First-principles data

## Al3TiRh12 (Fmm2)
PET-MAD-S 1.6 (machine-learned potential) results
shear modulus (Hill average): 75.56 GPa
Young's modulus (Hill average): 202.9 GPa
highest zone-centre vibration of the computed cell: 288.4 cm⁻¹
energy of mixing from Rh3Al and Rh3Ti in the Pmmn structure: -4.458 meV/atom
Poisson's ratio (Hill average): 0.343
longitudinal speed of sound in a polycrystal: 5.539 km/s

## Al6W5 (Cmmm)
GGA-PBEsol results
density of states within about 0.4 eV of the Fermi level: 0.540 states/eV per atom

## RuCoNi2 (R-3m)
GGA-PBEsol results
bulk modulus: 253 GPa

## HfPdAgIn (F-43m)
PET-OMAD-S (machine-learned potential) results
bulk modulus: 133 GPa

## ilmenite-type ZnGeO3 (R-3), chromium atom occupying a zinc lattice site (Cr_Zn), site fraction 1/8
r2SCAN meta-GGA results
lattice constant a: 4.975 Å
lattice constant c: 13.90 Å
mean distance from the doped site to its 3 nearest neighbours: 2.063 Å
change in volume per atom: 0.693 %

## Hf5Se7Te3 (P3m1), tin atom occupying a hafnium lattice site (Sn_Hf) (site 5 of 5), site fraction 1/15
rVV10 results
lattice constant a: 3.863 Å
lattice constant c: 32.12 Å
mean distance from the doped site to its 6 nearest neighbours: 2.958 Å
change in volume per atom: 1.203 %

## CaBa3Ge2O8 (P-3m1), selenium atom occupying an oxygen lattice site (Se_O) (2-fold site), site fraction 1/16
SevenNet-l3i5 (machine-learned potential) results
substitution energy: 2.85 eV

## PdSr2Ba6 (Fm-3m), (111) slab, 21.6 Å thin film
optB88-vdW results
work function: 2.45 eV

## V3Mo3Al (P-1)
GGA-PBEsol results
energy of formation: -0.12 eV/atom

## AlIn8 (I4/mmm), (100) slab, 10.1 Å thin film
r2SCAN meta-GGA results
work function: 3.89 eV

## In4GaAlSb6 (Pmm2), Pb substituting for In (site 2 of 4), 1 in 8
r²SCAN+rVV10 results
substitution energy: 0.28 eV

## Hf2RuRh (P4/mmm), (110) surface, 9.1 Å film
GGA-PBEsol results
surface energy: 1.98 J/m2